formula & symmetry & case & method & remark & result \\
\hline
tetragonal MgZnSe2 & P-4m2, #115 & K at an interstitial site (K_i), chemically ordered alloy & r2SCAN+rVV10 with HSE06 band edges & the carriers may be the host's own; a lower state may be missing; the host's gap may be too narrow & transition level above valence band (+1/0) 2.57 eV; transition level below conduction band (+1/0) 0.37 eV \\
Si2N2O & Cmc21 & Sc on Si's site, in its lowest form at each charge & DFT-r2SCAN & not checked against measurements & transition level above valence band (0/-1) 0.33 eV; pressure coefficient of the transition level's height above the valence band (0/-1) 15 meV/GPa; pressure coefficient of the transition level's depth below the conduction band (0/-1) 51 meV/GPa \\
AlSb & F-43m & K on Al's site & r2SCAN+rVV10 with HSE06 band edges + a polaron self-interaction correction & spin-orbit coupling matters here, and is left out; may be too deep; a charge may not be stable & transition level above valence band (-1/-2) 1.06 eV; transition level below conduction band (-1/-2) 0.70 eV \\
bixbyite dysprosium oxide & - & Co at an interstitial site (Co_i) & G0W0@r2SCAN + r2SCAN relaxation energies & a lower state may be missing; less sure for a partly filled d or f shell; a charge may not be stable; an unsure finite-size correction; the carriers may be the host's own; the host's gap may be too narrow; not converged with the cell's size; not checked against measurements & transition level above valence band (+4/+3) 0.16 eV \\
MgO & Fm-3m & Li on Mg's site next to N on O's site, in its lowest form at each charge & DFT-r2SCAN & not checked against measurements & transition level above valence band (0/-1) 1.03 eV; pressure coefficient of the transition level's height above the valence band (0/-1) 5 meV/GPa; pressure coefficient of the transition level's depth below the conduction band (0/-1) 56 meV/GPa \\
diamond-cubic germanium & - & O-S pair (O_i–S_Ge), minimum-energy configuration at every charge state & DFT-HSE06 & - & transition level above valence band (+2/+1) 0.23 eV; pressure coefficient of the transition level's height above the valence band (+2/+1) 10 meV/GPa; pressure coefficient of the transition level's depth below the conduction band (+2/+1) 41 meV/GPa \\
niobium interstitial in hydrogenated silicon nitride glass (SiN:H), 20 at.% hydrogen & - & cell average, taking the minimum-energy configuration from each cell & DD-PBE0 on r2SCAN geometries & not checked against measurements; the glass is a bond-switching model; the guest binds to a flaw of the glass in some cells & transition level above valence band (+4/+3) 0.85 eV; transition level above valence band (+3/+2) 1.83 eV \\
tungsten interstitial in methylated silica glass (SiCOH) with two methyls per three silicon atoms & - & cell average, taking the minimum-energy configuration from each cell & r2SCAN+rVV10 on r2SCAN geometries & not checked against measurements; the glass is a bond-switching model & transition level above valence band (+2/+1) 1.32 eV; transition level above valence band (+1/0) 2.64 eV \\
an extra Ga atom in amorphous Ta2O5 & - & mean over cells' lowest sites & r2SCAN+rVV10 on r2SCAN geometries & not checked against measurements; a learned potential made the glass; a charge between them is left out, as it didn't stay on the guest & transition level above valence band (+3/+1) 2.81 eV \\
rutile titanium dioxide & - & Au replacing Ti (Au_Ti), magnetic moment 1 μB in charge state 0 and 0 μB in charge state -1, metastable configuration in charge states 0 and -1 & DFT-HSE06 & one charge is never the lowest (negative U); depends on the cell's size; a lower state was found & transition level above valence band (0/-1) 1.66 eV; transition level below conduction band (0/-1) 1.76 eV \\
O_i defect in amorphous In-Ga oxide, cation ratio In:Ga = 3:1 & - & where the defect of charge 0 is a peroxide species, first O coordinated to Ga at 2.07 Å and In at 2.25 and 2.61 Å, second to In at 2.05 and 2.19 Å & DFT-r2SCAN & a learned potential made the glass; not checked against measurements, and a related check on crystals missed; one site in one model; includes a lasting rearrangement of the glass & transition level above valence band (0/-2) 0.74 eV \\
stibnite antimony trisulfide & Pnma, #62 & vanadium replacing Sb, substitutional on Wyckoff letter c (multiplicity 4), sulfur coordination number 5, mean neighbour distance 2.70 Å & r2SCAN+rVV10 with HSE06 band edges & less sure for a partly filled d or f shell; this method missed its lab check & transition level above valence band (+2/+1) 0.48 eV; transition level below conduction band (+2/+1) 1.35 eV; transition level above valence band (+1/0) 0.75 eV; transition level below conduction band (+1/0) 1.07 eV; transition level above valence band (0/-1) 1.09 eV; transition level below conduction band (0/-1) 0.74 eV \\
zinc blende gallium arsenide & F-43m, #216 & vacancy-Be pair (V_As–Be_Ga), minimum-energy configuration at every charge state & DFT-HSE06 & - & transition level above valence band (+2/0) 0.36 eV; pressure coefficient of the transition level's height above the valence band (+2/0) -94 meV/GPa; pressure coefficient of the transition level's depth below the conduction band (+2/0) 211 meV/GPa \\
tetragonal InAlP2 & P-4m2, #115 & Ni at an interstitial site (Ni_i) & DFT-HSE06 & a lower state may be missing; less sure for a partly filled d or f shell; this method missed its lab check & transition level above valence band (+1/0) 1.05 eV; transition level below conduction band (+1/0) 1.22 eV \\
low quartz (silica) & - & Sn-S pair (Sn_Si–S_O), net magnetization 1 μB (q = +3), 0 μB (q = +2), metastable geometry for q = +3 & DD-r2SCAN & it has rearranged away from the named sites; one charge is never the lowest (negative U); an unsure charge correction & transition level above valence band (+3/+2) 1.78 eV; transition level below conduction band (+3/+2) 8.80 eV \\
free-standing 2H-WSe2 monolayer with an adsorbed Ga atom & - & - & dielectric-dependent range-separated hybrid r2SCAN & a charge is only barely stable; such values missed their lab check & transition level above valence band (0/-1) 2.50 eV; transition level below conduction band (0/-1) 0.08 eV; transition level relative to the vacuum level (0/-1) -3.27 eV \\